Calculated properties

Compound & Case & Method & W Hirshfeld charge [e] & Hirshfeld q$_{min}$(Cl) [e] & Highest Hirshfeld charge on any Cl atom [e] & Hirshfeld spin population ρ$_{spin}$(W) & Lowest Hirshfeld spin population on a single Cl atom & Highest Hirshfeld atomic spin density on any Cl atom \\
\hline
gaseous WCl6⁻ & doublet, anion of: tungsten hexachloride & ωB97X-D3(BJ) & 0.43 & -0.26 & -0.23 & 0.76 & 0.03 & 0.06 \\